Within r2SCAN+rVV10, GePa₂S₆ (#58) is found to have an electrons per atom (filled shells, Pa 6d) of 2.7, an electrons per atom (filled shells, Pa 5f) of 1.6, a band centre from the valence band top (filled shells, Pa 5f) of -1.76 eV, an electrons per atom (filled shells, Ge 4s) of 1.9, a band centre from the valence band top (filled shells, Ge 4s) of -5.90 eV and an electrons per atom (filled shells, Ge 4p) of 1.7. AlFe₄W (#216) was studied in r2SCAN, where its plasma frequency equals 3.09 eV, its rms Fermi velocity equals 2.77 ×10⁵ m/s, its resistivity times mean free path equals 14.9 ×10⁻¹⁶ Ω m² and its spin polarisation of current equals -13 %. Within r2SCAN+U, KLi₆O₆W (#166) is found to have an energy above hull of 15 meV/atom and a density of 4.33 g/cm³. Within r2SCAN, AgF₆Ge (#2) is found to have a volume of 12.9 Å³ per atom. C₂TiY (#194) was studied in r2SCAN, where its resistivity times mean free path along worst axis equals 21.1 ×10⁻¹⁶ Ω m². Within r2SCAN, Au₂Pd₇Ta₃ (#139) is found to have an electrons per atom (filled shells, Ta 5d) of 3.8, a band centre from the Fermi level (filled shells, Ta 5d) of -3.26 eV, an electrons per atom (filled shells, Pd 4d) of 9.2, a band centre from the Fermi level (filled shells, Pd 4d) of -3.73 eV, an electrons per atom (filled shells, Au 5d) of 9.5 and a band centre from the Fermi level (filled shells, Au 5d) of -5.66 eV. CsCrH2F6 (C2/c) was studied in r2SCAN+U+rVV10, where its site moments (Cr) equals 2.38 μB. Within r2SCAN, O₈Sb₃Ta (#7) is found to have a distance to the next valence band of 0.00 eV. Within r2SCAN, indium tantalate (InTaO₄) (#109) is found to have a mean electron effective mass of 0.81 electron masses. AgCoO₈S₂ (#12) was studied in r2SCAN+U, where its mean Bader charge (Ag) equals 1.15 e, its mean Bader charge (Co) equals 1.56 e, its mean Bader charge (S) equals 4.09 e and its mean Bader charge (O) equals -1.36 e. Within r2SCAN+U, C-type vanadium(III) metaphosphate is found to have a shear modulus of 47.9 GPa, a Young's modulus of 112 GPa, a Poisson ratio of 0.17, a density of 2.99 g/cm³, a hydrostatic bulk modulus of 55.6 GPa and a universal anisotropy index of 0.27. Within r2SCAN+rVV10, Cl₆HfLiNa (#163) is found to have an electron mass (in the ab plane) of 4.3 m_e and an electron mass (along c) of 23 m_e. Within r2SCAN+rVV10, Bi₂NiSr (#129) is found to have a states at Fermi level with spin-orbit coupling of 0.67 per eV per atom. Within r2SCAN + spin-orbit coupling, K₃S₈Y₃Zr (#166) is found to have a valence spin splitting of 0.00 meV, a valence spin splitting coefficient α of 0.00 eV Å, a conduction spin splitting of 0.00 meV and a conduction spin splitting coefficient α of 0.00 eV Å. Within r2SCAN, BaCd2Ge2 (I4/mmm) is found to have a plasma frequency of 3.12 eV, a rms Fermi velocity of 7.19 ×10⁵ m/s, a resistivity times mean free path of 39.1 ×10⁻¹⁶ Ω m², a lowest plasma frequency of 2.76 eV, a highest plasma frequency of 3.29 eV and a resistivity times mean free path along best axis of 36.9 ×10⁻¹⁶ Ω m². Within r2SCAN, Pd₄Zn (#166) is found to have a states at the Fermi level of 0.72 per eV per atom. Within r2SCAN+rVV10, SeTe₂Y₃ (#139) is found to have a volume of 27.3 Å³ per atom. Al₇Au₁₆Zr₆ (#225) was studied in r2SCAN, where its volume equals 17.7 Å³ per atom. Ir₉NbZr₂ (#123) was studied in r2SCAN, where its permittivity at 633 nm (ε1) equals 13 and its permittivity at 633 nm (ε2) equals 22. Cs2SnIBr5 (I4mm) was studied in r2SCAN+rVV10, where its electron mass (in the ab plane) equals 0.39 m_e and its electron mass (along c) equals 0.30 m_e. Ba₂Si₃SnZn₄ (#99) was studied in r2SCAN, where its mean Bader charge (Ba) equals 1.23 e, its mean Bader charge (Zn) equals 0.06 e, its mean Bader charge (Sn) equals -0.57 e and its mean Bader charge (Si) equals -0.71 e. Cd₂CoNpO₆ (#14) was studied in r2SCAN+U, where its site moments (Co) equals 2.57 μB and its site moments (Np) equals 1.13 μB. Within r2SCAN+rVV10, La₄PSSe₂ (#10) is found to have an elastic constant (C11) of 131 GPa, an elastic constant (C12) of 41.7 GPa, an elastic constant (C13) of 59.8 GPa, an elastic constant (C22) of 134 GPa, an elastic constant (C23) of 61.1 GPa and an elastic constant (C33) of 113 GPa. La₃PtRh₈ (#166) was studied in r2SCAN, where its volume equals 18.2 Å³ per atom.